| formula | space group | theory | remark | magnetic moment [Bohr magnetons per atom] |
|---|---|---|---|---|
| F2 K1 O2 P1 | Pnma, orthorhombic | r2SCAN+rVV10 | - | 0.00 |
| CsVO2S | Pbcm | DFT-PBE | - | 0.00 |
| Lu1 Pb2 | I4/mmm, tetragonal | DFT-r2SCAN | - | 0.00 |
| Mn2 O6 V1 W1 | P1, triclinic | r2SCAN+U | the magnetic order is undecided | 0.00 |